DFT results

clean TiN(100), reaction Mo(PhEt)2 → Mo(PhEt)* + PhEt* (Mo(PhEt)2 = bis(ethylbenzene)molybdenum) at a full inhibitor layer of butanal (bound by butanal → C4H7O* + ½ H2; 5.6 per nm²), less one molecule per cell,, 1.78 nm² surface unit cell; optB88-vdW//r²SCAN+rVV10 (remark: not checked against measurements; from a constrained structure, not a true saddle); E_TS − E(separated reactants): 7.31 eV; barrier height measured from the adsorbed state: 8.46 eV; change in transition-state energy on inhibition, inhibited minus uninhibited, most favourable site on each surface: 7.47 eV
monoclinic hafnium dioxide (space group No. 14), B_i center, spin magnetic moments of 1 and 0 μB in charge states -2 and -3, respectively, metastable in charge state -3; r²SCAN (remark: one charge is never the lowest (negative U); such values missed their lab check); reorganization energy in charge state -2, from the optimized geometry of charge state -3: 0.98 eV; HR factor, q = -2, starting at the q = -3 geometry: 29; ħΩ (charge -2, -2/-3 configuration coordinate): 27 meV; reorganization energy in charge state -3, from the optimized geometry of charge state -2: 0.93 eV; HR factor, q = -3, starting at the q = -2 geometry: 27; ħΩ (charge -3, -2/-3 configuration coordinate): 27 meV
gas-phase dissociation CH2=C=O → CH2C + O, parent molecule: ketene; B2GP-PLYP-D3(BJ)//ωB97X-D3(BJ) (remark: not checked against measurements); bond dissociation energy D_0: 7.33 eV
pristine (001) facet of C54-type TiSi2, C atom (bonded to O and 2 C, and to Si of the surface) of intact adsorbed acetone, surface coverage 0.64 nm⁻²; r²SCAN ΔSCF on r²SCAN+rVV10 geometries (remark: not checked against measurements; the thin slab distorts; the surface is metastable, as it has a lower form); core-level C 1s binding-energy shift (relative to C bonded to O and 2 C in gaseous acetone, after adding the adsorbate-free surface's work function): -4.22 eV; initial-state part of the C 1s shift (relative to C bonded to O and 2 C in gaseous acetone, after adding the adsorbate-free surface's work function): -0.64 eV; final-state (screening) part of the C 1s shift (relative to C bonded to O and 2 C in gaseous acetone, after adding the adsorbate-free surface's work function): -3.58 eV
amorphous In-Ga oxide (In:Ga = 3:1), O atom (bonded to 3 In; 2.40 Å from the defect) at interstitial H (charge -1; as a hydroxyl; nearest metals In at 2.6 Å, Ga at 2.6 Å, In at 2.8 Å, In at 2.8 Å and In at 3.1 Å); r²SCAN (remark: such values missed their lab check; a learned potential made the glass; it may ionize in a larger cell; metals trap two of the electrons, and in HSE06 such forms are almost never as stable as charge +1; includes a lasting rearrangement of the glass); electric quadrupole coupling constant C_Q of the O-17 nucleus: 4.42 MHz; η (EFG): 0.49
TiCl4 adsorbed on fluorinated hexagonal La2O3(0001), with 15.0 F per nm², coverage 0.83 per nm², intact; RPBE-D3//r²SCAN+rVV10 (remark: not checked against measurements; one of several forms of this termination; the surface is metastable, as it has a lower form); adsorption energy, negative when adsorption is favourable: -0.42 eV
ion-pair production in the gas phase (e + GeF(OH) → GeF⁺ + OH⁻ + e); B2GP-PLYP-D3(BJ)//ωB97X-D3(BJ) (remark: not checked against measurements); thermodynamic threshold (T = 0 K): 10.36 eV
clean Si-Co-Si trilayer-terminated CoSi2(111), C atom (in C4CoO4; bonded to O and Co, and to Co and Si of the surface) of reacted Co2(CO)8 (split into 2 × C4CoO4 (on Co and Si)), surface coverage 0.91 nm⁻²; PBEsol ΔSCF on r²SCAN+rVV10 geometries (remark: its lab check passed, but had no case like this; other products may be lower); carbon 1s electron binding energy below the Fermi level after calibration against a single experimental peak: 285.63 eV
amorphous Si3N4 with 4.3×10¹⁴ cm⁻² NH2 and 4.3×10¹⁴ cm⁻² NH, reaction [C4H8O]* + Ru(tmm)(CO)3 → [C4H8O]Ru(tmm)(CO)2* + CO (Ru(tmm)(CO)3 = tricarbonyl(trimethylenemethane)ruthenium) at a full inhibitor layer of butanal (bound by butanal → C4H8O*; 0.9 per nm²), 1.16 nm² surface unit cell; rev-vdW-DF2//r²SCAN+rVV10 (remark: not checked against measurements; a spectator ligand has slipped on or left its metal; its edge-sharing tetrahedra may be unusually reactive; one patch of a glass that a learned potential made; the slab has a lower form); E_TS − E(separated reactants): 2.31 eV; barrier height measured from the adsorbed state: 2.95 eV; energy change of reaction from isolated reactants to adsorbed products: 2.12 eV; ΔE, separated reactants → separated products: 2.12 eV
ruthenium aluminide (space group No. 221), F_i center, HF and H2 partial pressures of 1 bar each, compound formation neglected; PBEsol on rescaled r²SCAN geometries (remark: not checked against measurements); log₁₀ solubility of F (F/host atomic ratio) at 100 °C: -57.3; log₁₀ solubility of F (F/host atomic ratio) at 400 °C: -33.5; log₁₀ solubility of F (F/host atomic ratio) at 800 °C: -22.3
the gas-phase dissociation Ga(EtCp)Me2 → GaMe2 + EtCp; ωB97M-V//ωB97X-D3(BJ) (remark: not checked against measurements); bond dissociation energy D_0: 2.88 eV
C15 Laves phase BaPd2 (space group Fd-3m), r2SCAN structure; GGA-PBEsol; average Fermi velocity: 4.44 ×10⁵ m/s
amorphous In-Ga-Zn-O (In:Ga:Zn = 10:1:1), O atom (bonded to 4 In; to 3 In without the defect; 3.42 Å from the defect) at an O vacancy holding one H (charge -1; as H on metal; the missing O was bonded to 2 In and 1 Ga; nearest metals Ga at 2.0 Å, In at 2.7 Å, In at 3.0 Å, In at 3.1 Å and In at 3.4 Å); HSE06 on r²SCAN geometries (remark: such values missed their lab check; a learned potential made the glass; it may ionize in a larger cell; metals trap two of the electrons, and in HSE06 such forms are almost never as stable as charge +1; includes a lasting rearrangement of the glass); electric quadrupole coupling constant C_Q of the O-17 nucleus: 2.68 MHz
cubic strontium titanium oxide (space group No. 221), Na_i center; HSE (remark: a lower state may be missing; this method missed its lab check); max. stable charge state q: 1 e; lowest stable charge state: 0.00 e
amorphous In-Ga-Zn-O (In:Ga:Zn = 4:1:1), In atom (bonded to 5 O; to 6 O without the defect; 3.75 Å from the defect) at interstitial H (charge -1; as H on metal; nearest metals In at 1.8 Å, In at 1.9 Å, Zn at 3.1 Å, In at 3.3 Å and Ga at 3.3 Å); r²SCAN (remark: such values missed their lab check, which had only other elements; a learned potential made the glass; usually not the lowest form at this charge; the sign means little, as η is near 1); ¹¹⁵In NMR quadrupolar coupling parameter C_Q: 196 MHz; η (EFG): 0.92
bare MgO(100), recoil ejection of O from the surface, kick along the outward normal to the O atom, which has 5 O-Mg bonds to the surface and is outermost, 1.41 nm² cell at 0 K, one trajectory after a recoil of 11.16 eV; r²SCAN molecular dynamics; O restoring force (t = 4.7 fs): 2.56 eV/Å; O restoring force (t = 9.7 fs): 4.12 eV/Å; O restoring force (t = 14.36 fs): 4.48 eV/Å; O restoring force (t = 20.94 fs): 3.47 eV/Å; O restoring force (t = 29.06 fs): 2.40 eV/Å; O restoring force (t = 37.31 fs): 1.68 eV/Å
freestanding (001)-oriented nonpolar Pbcn Hf0.5Zr0.5O2 thin film with a thickness of 6 cation layers, indexed using lattice parameters 5.0, 5.7 and 5.2 Å, alternating planes of hafnium and zirconium, uptake of 2 H2O per 28 Å² cell on each face; LDA on r²SCAN+rVV10 geometries (remark: the same calculation in r2SCAN+rVV10 missed its lab check); surface formation energy (mean of both faces, relative to the crystal and free H2O at 0 K): -0.6 J/m²; ΔE per adsorbed H2O with respect to the clean film (negative when adsorption is favored): -2.109 eV
amorphous In-Ga-Zn-O (In:Ga:Zn = 1:2:1), O atom (bonded to 1 In, 1 Ga and 2 Zn; 3.76 Å from the defect) at an O vacancy (charge +2; the missing O was bonded to 1 In and 2 Ga; nearest metals In at 1.8 Å, Ga at 2.1 Å, Ga at 2.9 Å, Zn at 3.2 Å and Ga at 3.3 Å); r²SCAN (remark: such values missed their lab check; a learned potential made the glass); electric quadrupole coupling constant C_Q of the O-17 nucleus: -3.40 MHz; η (EFG): 0.35
gaseous ZrMeCl, name: chloro(methyl)zirconium; ωB97M-V without VV10//ωB97X-D3(BJ) (remark: a ground state's spin is unsure); μ: 2.84 D
cerium-alloyed rutile TiO2 containing 2 Ce in place of Ti per 8 formula units, one quasi-random supercell, fully relaxed lattice, P1 symmetry, parent rutile axes a ≤ b; r²SCAN+rVV10 (remark: not checked against measurements; the rutile cell is partly reconstructed); a-axis lattice constant: 4.648 angstrom; b-axis length: 4.760 angstrom; lattice parameter c: 3.112 angstrom; formula unit volume V_fu: 34.42 Å^3; maximum lattice angle deviation from 90°: 1.2 °
unsupported (100) nanosheet comprising 6 cationic layers of orthorhombic Pca21-ZrO2, uncapped clean surfaces, c-axis polar; one-shot HSE06 on r²SCAN+rVV10 orbitals and geometries (remark: not checked against measurements; the k-mesh can miss a band edge); ionisation energy (mean of both faces): 8.34 eV; electron affinity averaged over both surfaces: 3.12 eV; theoretical E_gap (counting any surface states): 5.2 eV
Fe adatom on a freestanding 2H-WSe2 monolayer; HSE (remark: such sites, shapes and spins missed their lab check); spin magnetic moment per supercell, charge state +1: 3 Bohr magnetons; nearest-neighbour Fe–Se distance in charge state +1: 2.43 angstrom; Fe atom height h relative to the outer atomic plane of the sheet at charge +1: 1.45 angstrom; Bader charge on Fe (q = +1): 0.68 e; spin magnetic moment per supercell, charge state 0: 4 Bohr magnetons; nearest-neighbour Fe–Se distance in charge state 0: 2.51 angstrom
quartz (silicon dioxide) (space group No. 154), F_i-F_O, lowest-energy configuration for each charge state; HSE (remark: the pair may not be bound; not checked against measurements); defect level E(0/-2) − E_v, hydrostatic strain with ΔV/V₀ = -1.5%: 7.088 eV; defect level E(0/-2) − E_v, hydrostatic strain with ΔV/V₀ = +1.5%: 7.113 eV; ε(0/-2) − E_VBM at -2% biaxial (001) strain: 7.060 eV; ε(0/-2) − E_VBM at +2% biaxial (001) strain: 7.129 eV; (0/-2) charge transition level above the VBM at -1% strain under uniaxial stress along [100], most favorable defect orientation: 7.105 eV; (0/-2) charge transition level above the VBM at +1% strain under uniaxial stress along [100], most favorable defect orientation: 7.108 eV
aqueous equilibrium [PO3(OH)]²⁻ ⇌ [PO4]³⁻ + H⁺; PBE0-D3(BJ)/SMD//B3LYP-D4 with no outer waters and a literature proton hydration energy (remark: the same calculation in ωB97M-V/SMD missed its lab check; the method's mean absolute error on like measurements is 4.1 log units); acid ionization constant (pK_a) at 25 °C: 24.2
Mo(110) surface, no adsorbates or surface termination groups, reaction Mo(CO)6 → Mo(CO)5* + CO* (dissociative adsorption), surface cell area 1.12 nm²; RPBE//r²SCAN+rVV10 (remark: r2SCAN+rVV10 missed its lab check on barriers; a higher saddle may lie on the way; the saddle covers only a later part of the step); activation energy relative to the initial point of the path: 0.01 eV; saddle-point energy relative to the separated reactants: -2.20 eV; backward reaction barrier: 0.26 eV
InGaZnO4 (amorphous), Zn atom (bonded to 4 O; 2.94 Å from the defect) at interstitial H (charge -1; as a hydroxyl; nearest metals Zn at 2.3 Å, Ga at 2.3 Å, Ga at 2.5 Å, Ga at 2.6 Å and Zn at 2.9 Å); r²SCAN (remark: such values missed their lab check; a learned potential made the glass; it may ionize in a larger cell; metals trap two of the electrons, and in HSE06 such forms are almost never as stable as charge +1); electric quadrupole interaction constant C_Q(⁶⁷Zn): 14.5 MHz; η (EFG): 0.85
hexagonal gallium(III) nitride, Gd_Ga center, neutral defects, 1 × 10²⁰ cm⁻³, 300 K, RTA; HSE06 (partly with r²SCAN force constants) + T-matrix and Boltzmann transport (remark: the same calculation in r2SCAN missed its lab check; from a small supercell, whose images affect the defect strongly); phonon frequency f_50 at 50% of the accumulated κ_ph: 2.9 THz; phonon mean free path at 50% cumulative thermal conductivity: 140 nm
hydrogenated a-SiC containing 42 atom % H (Si40C44H60 supercell), one N2 molecule, at the migration bottleneck of one glass model, centred 1.39 Å from the nearest atom before gas insertion, tightest contact 2.11 Å from guest N to host H; r²SCAN+rVV10 (remark: the glass is a bond-switching model); hop length: 7.3 angstrom; net displacement of the most displaced host atom in the barrier-crossing event: 0.6 angstrom; barrier height of that single hop above the higher of its two minima, at coarser numerical settings: 1.06 eV; E_TS − E(deeper site) for that single hop at coarser settings: 1.27 eV
Ti adatom on TiSi(110) (FeB-type, Si/Ti-terminated), unreconstructed surface; RPBE (remark: not checked against measurements; uses lower magnetic states in which it wasn't relaxed; another, rearranged cut of this plane is lower; this ideal face wouldn't be stable in equilibrium); effective formation energy with chemical potentials set by the stoichiometric bulk crystal at 300 °C: 0.91 eV
protonolysis reaction WOCl4(g) + N2H4(g) → WO(NH2NH)Cl3(g) + HCl(g); transition-state theory with Eckart tunneling on r²SCAN-D4//ωB97X-D3(BJ) (remark: the same calculation in ωB97M-V missed its lab check on rates; overstated, as the saddle lies below the reactants); log₁₀ of the rate coefficient in cm³ molecule⁻¹ s⁻¹ at 100 °C in the high-pressure limit: -12.8; log₁₀ of the rate coefficient in cm³ molecule⁻¹ s⁻¹ at 200 °C in the high-pressure limit: -13.2; log₁₀ of the rate coefficient in cm³ molecule⁻¹ s⁻¹ at 300 °C in the high-pressure limit: -13.4; log₁₀ of the rate coefficient in cm³ molecule⁻¹ s⁻¹ at 400 °C in the high-pressure limit: -13.5
Al-site Ni at the commensurate NiAl(110)/3C-SiC(111) heterointerface, Si-terminated on the SiC side, preferred site, one antisite defect in every 1.16 nm², 10:14 surface cells coincident, 10.9° twist, SiC lattice strained by 1.4% and -0.6%; r²SCAN (remark: an idealized interface, with no sites tried inside the SiC); d_min(Ni-Si) at the antisite atom: 2.36 angstrom; nearest-neighbor Ni-Ni separation around the Ni antisite: 2.48 angstrom; d_min(Ni-Al) at the antisite atom: 2.51 angstrom; d_min(Ni-C) at the antisite atom: 3.12 angstrom; Ni antisite Bader charge: -0.49 e; Hirshfeld-derived magnetic moment on the antisite Ni atom: 0.00 Bohr magnetons
amorphous Ga-Zn-O with Ga:Zn = 1:1, Zn atom (neighbours O at 1.92, 1.94, 2.08 and 2.30 Å; nearest metal Ga at 2.79 Å; 5.45 Å from the defect) at an O vacancy holding one H (charge 0; as H on metal; the missing O was bonded to 2 Ga and 1 Zn; nearest metals Zn at 1.8 Å, Ga at 1.9 Å, Zn at 2.5 Å, Ga at 2.8 Å and Ga at 3.3 Å); LAK on r²SCAN geometries (remark: a learned potential made the glass; this form is never the stable one in HSE06); site-projected s spin magnetisation (PAW sphere): 0.002 electrons; on-site p spin magnetisation within the PAW radius: 0.012 electrons; local d spin magnetization in the PAW sphere: 0.029 electrons